Simulation summary

At the PBEsol level, the (010) surface of ordered ZnS0.5Se0.5 (space group Pmc2_1) (film 6.8 angstroms in thickness) (remark: doubtful: it includes the strain energy of another functional's geometry) shows a surface energy of 0.46 J/m².
At the PBEsol level, the (110) surface of L10 NiZn (space group P4/mmm) (film 11.5 angstroms in thickness) (remark: doubtful: it includes the strain energy of another functional's geometry) shows a surface energy of 1.94 J/m².
According to MACE-MPA-0 (machine-learned potential), the (110) surface of rock-salt magnesium oxide (film 9.0 angstroms in thickness) has a surface energy of 2.01 J/m². In experiments on MgO (Fm-3m), the surface energy is 1.2 J/m² (298 K).
At the LDA level, the (111) surface of Sr2CoH6 (space group Fm-3m) (film 12.9 angstroms in thickness) (remark: doubtful: it includes the strain energy of another functional's geometry) shows a surface energy of 0.73 J/m².
At the MACE-MPA-0+D3(BJ) (machine-learned potential) level, the (0001) surface of rhombohedral indium oxide (film 12.1 angstroms in thickness) shows a surface energy of 1.47 J/m².
According to SevenNet-l3i5 (machine-learned potential), the (001) surface of CoNiB2 (space group P2_1/m) (film 16.0 angstroms in thickness) has a surface energy of 2.02 J/m².
At the PBEsol level, the (110) surface of Pd2LiBi (space group P4/mmm) (film 9.7 angstroms in thickness) shows a surface energy of 0.49 J/m².
According to PBE, the (11-20) surface of ordered Mg0.5Cd0.5Te (space group R3m) (film 7.0 angstroms in thickness) has a surface energy of 0.28 J/m².
At the r²SCAN level, the (11-20) surface of CsLaNF (space group R3m) (film 7.7 angstroms in thickness) (remark: doubtful: it includes the strain energy of another functional's geometry) shows a surface energy of 0.60 J/m².
At the PBE level, the (11-20) surface of TiHfCN (space group R3m) (9.5 Å film) shows a surface energy of 3.07 J/m².
At the LDA level, the (11-20) surface of ZrVC2 (space group R-3m) (film 6.2 angstroms in thickness) (remark: doubtful: it includes the strain energy of another functional's geometry) shows a surface energy of 3.19 J/m².
According to PW91, the (010) surface of TaWMo2 (space group Cmm2) (film 11.4 angstroms in thickness) (remark: doubtful: it includes the strain energy of another functional's geometry) has a surface energy of 2.79 J/m².